{"compound": "monoclinic hafnium oxide", "system": "oxygen-site arsenic, O site with 3 Hf ligands, mean bond length 2.08 Å, net spin moment 1 μB when the charge is +2 and 0 μB when it is +1, metastable geometry at charge +1", "method": "r²SCAN", "remark": "it has rearranged away from the named sites; one charge is never the lowest (negative U); the host also self-traps holes; such values missed their lab check", "PL FWHM (0 K, hole capture, initial charge +1) [eV]": 0.48}